scalar-relativistic r2SCAN run on an isolated pair of neutral S and Y atoms, lowest electronic state found, spin-unrestricted finished: net number of unpaired spins (0.2 Å apart) = 1, net number of unpaired spins (0.25 Å apart) = 1, net number of unpaired spins (0.3 Å apart) = 1, net number of unpaired spins (0.35 Å apart) = 1, net number of unpaired spins (0.4 Å apart) = 1, net number of unpaired spins (0.45 Å apart) = 1